Computed values

Q: What does GGA-PBEsol give for SnRhCa in No. 129?
A: The single-crystal elastic constant C33 is 98.11 GPa, the single-crystal elastic constant C44 is 19.65 GPa, the ν$_{VRH}$ is 0.299, the polycrystalline P-wave velocity is 4.053 km s⁻¹, the transverse sound velocity v$_t$ of the polycrystalline aggregate is 2.169 km s⁻¹ and the θ$_D$ from elastic constants is 255.2 K.

Q: What does GGA-PBEsol give for Sc3Ru2Zn in P4/mmm?
A: The single-crystal elastic constant C33 is 151.2 GPa, the single-crystal elastic constant C44 is 50.09 GPa, the ħω_p (directional average) is 5.613 eV, the ab-plane unscreened plasma frequency is 5.625 eV, the c-axis Drude plasma frequency is 5.590 eV and the direction-averaged ρλ is 8.948 10⁻¹⁶ Ω m².

Q: What does GGA-PBEsol give for Au$_2$Pd$_2$Mo in No. 164?
A: The single-crystal elastic constant C33 is 276.7 GPa, the single-crystal elastic constant C44 is 34.28 GPa, the ν$_{VRH}$ is 0.407, the polycrystalline P-wave velocity is 4.079 km s⁻¹, the transverse sound velocity v$_t$ of the polycrystalline aggregate is 1.615 km s⁻¹ and the θ$_D$ from elastic constants is 217.7 K.

Task: estimate the GGA-PBEsol result for Sn$_2$Pt$_3$Sr in No. 191.
Answer: single-crystal elastic constant C33 263.7 GPa, single-crystal elastic constant C44 41.47 GPa, ν$_{VRH}$ 0.358, polycrystalline P-wave velocity 3.700 km s⁻¹, transverse sound velocity v$_t$ of the polycrystalline aggregate 1.741 km s⁻¹ and θ$_D$ from elastic constants 212.3 K

Q: What does HISS give for BaSr2Cd in I4/mmm?
A: The single-crystal elastic constant C33 is 22.39 GPa, the single-crystal elastic constant C44 is 10.14 GPa, the ν$_{VRH}$ is 0.224, the polycrystalline P-wave velocity is 2.725 km s⁻¹, the transverse sound velocity v$_t$ of the polycrystalline aggregate is 1.625 km s⁻¹ and the θ$_D$ from elastic constants is 147.1 K.

Q: What does HSE give for Au$_4$ZrMg$_2$Ge in No. 123?
A: The single-crystal elastic constant C33 is 140.0 GPa, the single-crystal elastic constant C44 is 30.59 GPa, the ν$_{VRH}$ is 0.354, the polycrystalline P-wave velocity is 3.477 km s⁻¹, the transverse sound velocity v$_t$ of the polycrystalline aggregate is 1.653 km s⁻¹ and the θ$_D$ from elastic constants is 209.6 K.

Task: estimate the GGA-PBEsol result for Al2CS in I-42d.
Answer: single-crystal elastic constant C33 170.2 GPa, single-crystal elastic constant C44 94.72 GPa, ν$_{VRH}$ 0.259, polycrystalline P-wave velocity 8.774 km s⁻¹, transverse sound velocity v$_t$ of the polycrystalline aggregate 5.003 km s⁻¹ and θ$_D$ from elastic constants 668.6 K

Q: What does GGA-PBEsol give for Zn$_2$LaBaSi$_2$ in No. 164?
A: The single-crystal elastic constant C33 is 96.80 GPa, the single-crystal elastic constant C44 is 38.65 GPa, the ν$_{VRH}$ is 0.222, the polycrystalline P-wave velocity is 4.750 km s⁻¹, the transverse sound velocity v$_t$ of the polycrystalline aggregate is 2.841 km s⁻¹ and the θ$_D$ from elastic constants is 325.8 K.

Task: estimate the r²SCAN result for Pd$_2$La$_2$PSbO$_2$ in No. 99.
Answer: single-crystal elastic constant C33 89.27 GPa, single-crystal elastic constant C44 36.05 GPa, ν$_{VRH}$ 0.315, polycrystalline P-wave velocity 4.280 km s⁻¹, transverse sound velocity v$_t$ of the polycrystalline aggregate 2.226 km s⁻¹ and θ$_D$ from elastic constants 276.3 K

Q: What does GGA-PBEsol give for V$_2$TiN in No. 129?
A: The single-crystal elastic constant C33 is 380.4 GPa, the single-crystal elastic constant C44 is 59.49 GPa, the ν$_{VRH}$ is 0.330, the polycrystalline P-wave velocity is 7.619 km s⁻¹, the transverse sound velocity v$_t$ of the polycrystalline aggregate is 3.839 km s⁻¹ and the θ$_D$ from elastic constants is 569.8 K.

Task: estimate the GGA-PBEsol result for PtCaBN in No. 129.
Answer: single-crystal elastic constant C33 276.2 GPa, single-crystal elastic constant C44 66.41 GPa, ν$_{VRH}$ 0.292, polycrystalline P-wave velocity 5.568 km s⁻¹, transverse sound velocity v$_t$ of the polycrystalline aggregate 3.018 km s⁻¹ and θ$_D$ from elastic constants 422.6 K

Q: What does DFT-LDA give for ZnSr$_2$Te$_2$F$_2$ in No. 115?
A: The single-crystal elastic constant C33 is 66.73 GPa, the single-crystal elastic constant C44 is 34.07 GPa, the ν$_{VRH}$ is 0.279, the polycrystalline P-wave velocity is 4.105 km s⁻¹, the transverse sound velocity v$_t$ of the polycrystalline aggregate is 2.271 km s⁻¹ and the θ$_D$ from elastic constants is 266.3 K.

Q: What does GGA-PBEsol give for ZrMo4VN6 in R3?
A: The single-crystal elastic constant C33 is 636.2 GPa, the single-crystal elastic constant C44 is 146.3 GPa, the ν$_{VRH}$ is 0.286, the polycrystalline P-wave velocity is 8.210 km s⁻¹, the transverse sound velocity v$_t$ of the polycrystalline aggregate is 4.497 km s⁻¹ and the θ$_D$ from elastic constants is 695.9 K.

Q: What does GGA-PBEsol give for Ta2Ni4Al3Ga3 in I4/mmm?
A: The single-crystal elastic constant C33 is 191.1 GPa, the single-crystal elastic constant C44 is 117.3 GPa, the ν$_{VRH}$ is 0.327, the polycrystalline P-wave velocity is 5.344 km s⁻¹, the transverse sound velocity v$_t$ of the polycrystalline aggregate is 2.712 km s⁻¹ and the θ$_D$ from elastic constants is 383.1 K.

Task: estimate the GGA-PBEsol result for AlWTi in No. 194.
Answer: single-crystal elastic constant C33 449.8 GPa, single-crystal elastic constant C44 48.21 GPa, ħω_p (directional average) 4.017 eV, ab-plane unscreened plasma frequency 4.325 eV, c-axis Drude plasma frequency 3.317 eV and direction-averaged ρλ 13.94 10⁻¹⁶ Ω m²

Q: What does GGA-PBEsol give for CoWGe in No. 186?
A: The single-crystal elastic constant C33 is 276.4 GPa, the single-crystal elastic constant C44 is 74.72 GPa, the ħω_p (directional average) is 3.275 eV, the ab-plane unscreened plasma frequency is 3.006 eV, the c-axis Drude plasma frequency is 3.757 eV and the direction-averaged ρλ is 11.76 10⁻¹⁶ Ω m².